PBE0-D3(BJ) on a saddle from the learned potential OrbMol-v2 run on vapor-phase conversion of RhCl(PF3)2 and SiH(CH3)3 into RhH(PF3)2 and SiCl(CH3)3 by exchange of ligands (remark: not checked against measurements; DFT didn't confirm this saddle) finished: zero-point-exclusive TS energy relative to the reactants at infinite separation (S = 0 path, elementary step 1 of 2) = -105.5 kJ/mol
r2SCAN-D4 on a saddle from the learned potential OrbMol-v2 run on Sb(N(CH3)2)3 + Si2H6 → Sb(N(CH3)2)2(SiH3) + SiH3N(CH3)2 (silylation, gas phase) (remark: not checked against measurements; DFT didn't confirm this saddle) finished: singlet transition-state energy without ZPE relative to the free reactants = 97.7 kJ/mol
PBE0-D3(BJ) on a saddle from the learned potential OrbMol-v2 run on gas-phase ligand exchange Ru(acac)2(CO)2 + AlH3 → RuH(acac)(CO)2 + AlH2(acac), acac: acetylacetonate (remark: not checked against measurements; DFT didn't confirm this saddle) finished: zero-point-exclusive TS energy relative to the reactants at infinite separation (S = 0 path, elementary step 2 of 2) = -180.3 kJ/mol
PW6B95-D3(BJ) on a saddle from the learned potential OrbMol-v2 run on gas-phase proton-transfer reaction RuH2(O)F2 + H2 → RuH3(O)F + HF (remark: not checked against measurements; DFT didn't confirm this saddle; a species has a lower, rearranged form) finished: singlet transition-state energy without ZPE relative to the free reactants = 111.1 kJ/mol